Computed values

| compound | system | theory | remark | Ge 3d5/2 binding energy (referenced to the vacuum level of the adsorbate-free surface, calibrated to one measured line) [eV] | ΔBE(Ge 3d5/2) vs. the substrate peak [eV] | initial-state component of the Ge 3d5/2 binding energy shift with respect to the substrate line [eV] | core-hole screening contribution to the Ge 3d5/2 BE shift relative to the substrate signal [eV] |
|---|---|---|---|---|---|---|---|
| Ge(100)-(2×1), with one H on each dimer atom | surface Ge atom (bonded to 3 Ge, and to Ru of the adsorbate; 1.2 Å below the adsorbate-free surface's top heavy atom; one of 2 alike) beside reacted RuO4 (split into GeHO3Ru (with GeH from the slab, on Ge) and O (on Ge)), coverage 0.78 per nm² | r2SCAN ΔSCF on r2SCAN+rVV10 geometries | its lab check passed, but had no case like this; a 3p hole stands in for the 3d one; other products may be lower | 33.59 | -0.06 | -0.01 | -0.05 |
| Si0.5Ge0.5(100)(2×1) surface with one chlorine atom bonded to each end of every dimer | surface Ge atom (bonded to 3 Si, and to C of the adsorbate; 1.9 Å below the adsorbate-free surface's top heavy atom) beside reacted GaEt3 (split into C4H10ClGa (with Cl from the slab, on Cl) and C2H5 (on Ge)), θ = 0.82 nm⁻² | r2SCAN ΔSCF on r2SCAN+rVV10 geometries | its lab check passed, but had no case like this; one random arrangement of the alloy; a 3p hole stands in for the 3d one; other products may be lower | 35.00 | 0.02 | -0.16 | 0.18 |